Simulation summary

compound & system & method & remark & result \\
\hline
bare Ru(0001) surface & reaction Hf(OtBu)4 → C16H35HfO4* + H* (by C-H scission; Hf(OtBu)4 = tetrakis(tert-butoxo)hafnium) at a full inhibitor layer of acetic acid (bound by AcOH → C2H3O2* + ½ H2; 7.6 per nm²), less one molecule per cell,, simulation cell cross-section 1.57 nm² & r2SCAN+rVV10 & not checked against measurements & apparent barrier (transition state vs. separated reactants) 1.15 eV; E_a from the adsorbed state 1.91 eV; change in transition-state energy due to the inhibitor (inhibited − uninhibited, most favorable site on each) 3.46 eV; E(adsorbed products) − E(separated reactants) 0.63 eV \\
cyclopentadienyl adsorbates on molybdenum (110) & cell cross-section 1.75 nm^2 & optB88-vdW//rev-vdW-DF2 & not checked against measurements; a forced packing, past saturation & average formation energy per adsorbate at a coverage of 4.6 nm⁻², relative to gas-phase CH4 and H2 4.68 eV \\
otherwise hydrogen-covered 4H-SiC(0001) & reaction C2H4(g) → C2H4* (addition to dangling bonds; one C atom bonds to the bare site) at a bare Si atom, neighbouring Si site occupied by H, cell area 0.98 nm² & r2SCAN+rVV10 & - & r(C-Si), bond formed, in the product geometry 1.92 Å \\
single Rh atom on unsupported 1H-phase MoSe2 monolayer with one Mo atom removed & - & rev-vdW-DF2 on r2SCAN+rVV10 geometries & not checked against measurements; leaving the opening costs more & through-plane migration barrier across the sheet from the deepest site 4.01 eV \\
2L SnS2 (antiparallel, AbC CbA) & ε_xx = ε_yy = +4%, atomic planes listed from the bottom, A/B/C for anions and a/b/c for cations & optB86b-vdW & not checked against measurements; sensitive to the choice of valence shells & total energy relative to the AbC AcB stacking 105.31 meV per unit cell; vertical separation between the closest atomic planes of neighboring layers 3.728 Å \\
the reaction CH3CH2C* → CH3CHC* + H* on Si-terminated NiSi2(111) & - & harmonic transition-state theory on optB88-vdW//rev-vdW-DF2 & the same calculation in rev-vdW-DF2 missed its lab check on barriers & log10 of the forward rate constant in s⁻¹ at 200 °C 5.5; log10 of the forward rate constant in s⁻¹ at 300 °C 6.8; log10 of the forward rate constant in s⁻¹ at 400 °C 7.8; log10 k_b (s⁻¹ per site, unit coverages) at 300 °C 5.8 \\
amorphous ternary oxide containing indium and zinc in a mole ratio of 1 to 1 & O atom (neighbours Zn at 1.92 Å (which has 4 O), In at 2.18 Å (6 O), In at 2.23 Å (5 O), In at 2.38 Å (3 O); 3.76 Å from the defect) at an O vacancy (charge 0; the missing O was bonded to 2 In and 1 Zn; nearest metals In at 1.7 Å, Zn at 2.0 Å, In at 2.2 Å, In at 3.1 Å and Zn at 3.8 Å), broadening width 1 eV, energies corrected to reproduce the experimental peak in ZnO & r2SCAN with a full core hole & not checked against measurements; a learned potential made the glass & oxygen K-edge photoabsorption cross section at peak 1 of 4 1.06 Mb; absolute height of the 2nd of 4 peaks in the oxygen K-edge absorption spectrum 0.85 Mb; O K-edge NEXAFS cross section at the 3rd of 4 maxima 0.61 Mb; σ_abs at the 4th of 4 O K-edge maxima 0.52 Mb \\
bond scission of adsorbed WOBr3 that gives WOBr2* and Br* on tungsten (110) & - & rev-vdW-DF2 & this method puts whole depositions too far uphill; a bond is so stretched that an adsorbate may be little more than its pieces & reaction energy with each species adsorbed separately -0.36 eV \\